First-principles data

According to PBEsol, IrMo2ReTa4 [Pmmm, orthorhombic] (remark: doubtful: the cell and its end members may not have kept one structure) has a ΔH_mix relative to Ta4Mo3Ir (Pmmm) and Ta4Re3Ir (Pmmm) of -35.98 meV/atom.